First-principles data

With LDA, we obtain for trigonal SnGe2SeTe2 (11-20) [P3m1, trigonal] (6.2 Å thin film) a mean distance to the nearest neighbour of 2.631 Å, a distance between the film's outermost nuclei of 4.127 Å and a shortest distance between two atoms of 2.543 Å. Calculations on orthorhombic Al5NP4 (100) [Imm2, orthorhombic] (7.5 Å thin film) with PBE yield a mean distance to the nearest neighbour of 2.156 Å, a distance between the film's outermost nuclei of 6.288 Å and a shortest distance between two atoms of 1.817 Å. Calculations on a sheet of 1T-SnSe2 [P-3m1] (2 layers) with PBE+D3(BJ) yield a mean distance to the nearest neighbour of 2.729 Å, a height between the outermost atoms of 9.188 Å and a mean spacing of the layers of 5.993 Å. Calculations on orthorhombic GaIn2AsSb2 (010) [Imm2, orthorhombic] (13.5 Å thin film) with PBE yield a mean distance to the nearest neighbour of 2.664 Å, a distance between the film's outermost nuclei of 11.62 Å and a shortest distance between two atoms of 2.615 Å. With PBEsol, we obtain for the (101) surface of FeGe2 [I4/mcm] (9.4 Å film) (remark: not the ground state) a mean distance to the nearest neighbour of 2.425 Å, a distance between the film's outermost nuclei of 8.088 Å and a shortest distance between two atoms of 2.395 Å. Calculations on orthorhombic NiCoGe2 (010) [Pmn2_1, orthorhombic] (15.8 Å thin film) with PBEsol yield a mean distance to the nearest neighbour of 2.325 Å, a distance between the film's outermost nuclei of 15.02 Å and a shortest distance between two atoms of 2.302 Å. With PBEsol, we obtain for a (001) film of TiSi2 (about 7 Å thick, with Ta for the outermost Si) a mean distance to the nearest neighbour of 2.578 Å, a height between the outermost atoms of 6.245 Å and a distance from a replaced site to the nearest atom of the rest of the film of 2.644 Å. Calculations on hexagonal MoN (10-10) [P6_3/mmc, hexagonal] (4.9 Å thin film) with PBEsol yield a mean distance to the nearest neighbour of 2.070 Å, a distance between the film's outermost nuclei of 3.803 Å and a shortest distance between two atoms of 2.064 Å. Calculations on scheelite-type ZrGeO4 (001) (10.7 Å thin film) with PBE yield a mean distance to the nearest neighbour of 1.857 Å, a distance between the film's outermost nuclei of 9.824 Å and a shortest distance between two atoms of 1.805 Å. With PBE, we obtain for orthorhombic Mo3W2Nb (010) [Cmm2, orthorhombic] (4.5 Å thin film) a mean distance to the nearest neighbour of 2.569 Å, a distance between the film's outermost nuclei of 2.421 Å and a shortest distance between two atoms of 2.497 Å. With PBE, we obtain for rhombohedral ordered AlP0.75As0.25 (11-20) [R3m, rhombohedral] (7.9 Å thin film) a mean distance to the nearest neighbour of 2.361 Å, a distance between the film's outermost nuclei of 6.641 Å and a shortest distance between two atoms of 2.334 Å. With PBE+D3(BJ), we obtain for a two-dimensional (2D) nanosheet of orthorhombic AgF2 (number of layers: 2) a mean distance to the nearest neighbour of 2.082 Å, a height between the outermost atoms of 4.505 Å and a mean spacing of the layers of 3.055 Å. With PBEsol, we obtain for a (110)-oriented film of FeCo (t ≈ 10 Å, outermost Fe atoms replaced with Pt) a mean distance to the nearest neighbour of 2.387 Å, a height between the outermost atoms of 8.292 Å and a distance from a replaced site to the nearest atom of the rest of the film of 2.437 Å. With PBEsol, we obtain for B1 BaTe (110) (14.7 Å thin film) a mean distance to the nearest neighbour of 3.390 Å, a distance between the film's outermost nuclei of 12.25 Å and a shortest distance between two atoms of 3.342 Å. Calculations on monoclinic TiHf2N3 (100) [C2/m, monoclinic] (19.9 Å thin film) with PBEsol yield a mean distance to the nearest neighbour of 2.157 Å, a distance between the film's outermost nuclei of 17.79 Å and a shortest distance between two atoms of 2.087 Å. With PBEsol, we obtain for Al (111) (11.6 Å thin film) a mean distance to the nearest neighbour of 2.842 Å, a distance between the film's outermost nuclei of 9.396 Å and a shortest distance between two atoms of 2.842 Å. Calculations on hexagonal BeZrSi (11-20) [P6_3/mmc, hexagonal] (9.3 Å thin film) with PBEsol yield a mean distance to the nearest neighbour of 2.353 Å, a distance between the film's outermost nuclei of 7.613 Å and a shortest distance between two atoms of 2.140 Å. With PBE, we obtain for rhombohedral CuAgLi4Sb2 (11-20) [R3m, rhombohedral] (6.9 Å thin film) a mean distance to the nearest neighbour of 2.642 Å, a distance between the film's outermost nuclei of 5.132 Å and a shortest distance between two atoms of 2.484 Å. Calculations on a two-dimensional (2D) nanosheet of ordered Al0.75Ga0.25Te with r2SCAN yield a mean distance to the nearest neighbour of 2.587 Å, a height between the outermost atoms of 3.588 Å, a lattice constant a of 5.459 Å, a lattice constant b of 7.955 Å, a mean distance from Al to its 4 nearest neighbours of 2.640 Å and a mean distance from Ga to its 4 nearest neighbours of 2.670 Å. With PBEsol, we obtain for monoclinic Mo5W2 (100) [C2/m, monoclinic] (9.4 Å thin film) a mean distance to the nearest neighbour of 2.564 Å, a distance between the film's outermost nuclei of 8.145 Å and a shortest distance between two atoms of 2.450 Å. With PBEsol, we obtain for orthorhombic FeAsCl (010) [Pmn2_1, orthorhombic] (11.4 Å thin film) (remark: doubtful) a mean distance to the nearest neighbour of 2.213 Å, a distance between the film's outermost nuclei of 10.47 Å and a shortest distance between two atoms of 2.152 Å. Calculations on tetragonal CoFeO2 (110) [P4/mmm, tetragonal] (6.3 Å thin film) with PBEsol (remark: not the ground state) yield a mean distance to the nearest neighbour of 2.065 Å, a distance between the film's outermost nuclei of 4.338 Å and a shortest distance between two atoms of 2.024 Å. With r2SCAN, we obtain for AlN (10-10) (10.8 Å thin film) a mean distance to the nearest neighbour of 1.834 Å, a distance between the film's outermost nuclei of 8.860 Å and a shortest distance between two atoms of 1.760 Å. Calculations on rhombohedral ordered Cd0.8Hg0.2S0.2Se0.8 (11-20) [R3m, rhombohedral] (6.4 Å thin film) with PBEsol yield a mean distance to the nearest neighbour of 2.561 Å, a distance between the film's outermost nuclei of 4.768 Å and a shortest distance between two atoms of 2.463 Å. Calculations on monoclinic FeMnGe2 (100) [P2_1, monoclinic] (4.6 Å thin film) with PBEsol yield a mean distance to the nearest neighbour of 2.413 Å, a distance between the film's outermost nuclei of 3.302 Å and a shortest distance between two atoms of 2.405 Å. Calculations on orthorhombic Pb4Pd (110) [Ccce, orthorhombic] (5.9 Å thin film) with PBEsol yield a mean distance to the nearest neighbour of 2.905 Å, a distance between the film's outermost nuclei of 3.887 Å and a shortest distance between two atoms of 2.847 Å. With PBEsol, we obtain for rhombohedral Au3InO2 (0001) [R-3m, rhombohedral] (6.8 Å thin film) a mean distance to the nearest neighbour of 2.070 Å, a distance between the film's outermost nuclei of 4.653 Å and a shortest distance between two atoms of 2.014 Å. With PBEsol, we obtain for tetragonal CuIr (110) [P4/mmm, tetragonal] (3.8 Å thin film) a mean distance to the nearest neighbour of 2.513 Å, a distance between the film's outermost nuclei of 1.940 Å and a shortest distance between two atoms of 2.472 Å. Calculations on tetragonal TiGeSb (100) [P4/nmm, tetragonal] (3.7 Å thin film) with PBEsol yield a mean distance to the nearest neighbour of 2.622 Å, a distance between the film's outermost nuclei of 2.083 Å and a shortest distance between two atoms of 2.541 Å. With PBEsol, we obtain for CsCl-type ZnTi (110) (13.1 Å thin film) a mean distance to the nearest neighbour of 2.681 Å, a distance between the film's outermost nuclei of 11.45 Å and a shortest distance between two atoms of 2.651 Å. With r2SCAN, we obtain for the (001) surface of Hf3CN2 [Immm] (14.5 Å film) a mean distance to the nearest neighbour of 2.226 Å, a distance between the film's outermost nuclei of 12.74 Å and a shortest distance between two atoms of 2.139 Å. With PBE+D3(BJ), we obtain for a two-dimensional (2D) nanosheet of triclinic P2S3 [P-1, triclinic] (1 ML) a mean distance to the nearest neighbour of 2.136 Å, a height between the outermost atoms of 2.385 Å, a lattice constant a of 5.583 Å and a lattice constant b of 8.566 Å.